1. theta-aluminum(III) oxide (#12), nearest-neighbor H_i–N_O pair, charge +1, spin 1/2, on the O site with 3 Al at a mean 1.79 Å, about C1 symmetry, nucleus: N with 3 Al at 1.82 to 1.91 Å, part of the defect and with the most spin: r2SCAN on HSE06 geometries (remark: this charge is never the stable one) quadrupole coupling eQVzz/h of ¹⁴N 5.46 MHz, net spin on the atom (in its Voronoi cell) 0.838 electrons